Calculated properties

[PET-OMat-S (machine-learned potential)] Ag₃Al₅ (P4/mmm): lowest zone-center optical phonon frequency (negative if imaginary) = 46.56 cm^-1
[r2SCAN+D3(BJ)] ordered Hf₀.₅Zr₀.₅S₂ (C2/c): a = 11.72 Å, b lattice parameter = 7.301 Å, unit-cell edge length c = 6.321 Å
[DFT-PBEsol] CsNaSb (I4/mmm), (100) surface, 8.2 Å film: specific surface energy = 0.3 J m⁻²
[MS0] ordered La₄As₂.₅P₀.₅ (I-4), Zr substitutional on La (9-fold site), on 1 of 16 sublattice sites: density of states within about 0.4 eV of the Fermi energy = 0.778 states/eV per atom
[DFT (LDA)] Cs₂K₂Mg₄Sb₃As (I4mm): direction-averaged hole mass mh (harmonic mean) = 0.506 m0
[DFT-PBEsol] Ca6Sn2NF (I4/mmm), As substituting for Sn, 1 in 6: energy of substitution = 0.1 eV
[DFT-r2SCAN] Nb₄W₃Mo₄ (C2/m): density of states within about 0.4 eV of the Fermi energy = 0.518 states/eV per atom
[DFT-r2SCAN] Zr2Fe3Si (P63/mmc), (10-10) surface, 4.3 Å film: total magnetic moment per atom = 0.9 μB per atom
[BLYP] CaRhGeSi2 (I4mm), (100) surface, 8.3 Å film (remark: doubtful): density of states within about 0.2 eV of the Fermi energy = 0.525 states/eV per atom
[DFT-PBEsol] YSc₂Cu, film with its surfaces parallel to the (110) planes, roughly 8 angstroms thick, using the ordered phase's crystallographic axes, outermost scandium atoms replaced by lithium: WF = 3.1 eV
[DFT-r2SCAN] WMo₃CrC₅ (Amm2): a = 2.791 Å, b lattice parameter = 2.879 Å, unit-cell edge length c = 24.81 Å
[r2SCAN+D3(BJ)] Sc2PAs (R-3m), neutral Li interstitial, 28-atom cell, from the pure elements: formation energy = 0.5 eV
[DFT-PBEsol] Rb₂KTa₃O₉ (P3m1) (remark: doubtful): direction-averaged hole mass mh (harmonic mean) = 1.438 m0
[DFT-HSE06] WMoSiGe₃ (Cm), (010) slab, slab thickness = 6.5 Å: density of states within about 0.2 eV of the Fermi energy = 0.598 states/eV per atom
[BEEF-vdW] MnCuIn₂ (P4/mmm): density of states within about 0.4 eV of the Fermi energy = 0.485 states/eV per atom, electron spin polarization in an energy window around EF = -27.44 %, largest atomic spin magnetic moment = 3.397 μB, energy relative to the composition-weighted average of MnIn and CuIn in their P4/mmm forms = -22.47 meV/atom
[DFT-HSE06] AuBi₂Sb (R-3m), (10-10) slab, slab thickness = 7.4 Å (remark: doubtful: it includes the strain energy of another functional's geometry): specific surface energy = 0.3 J m⁻²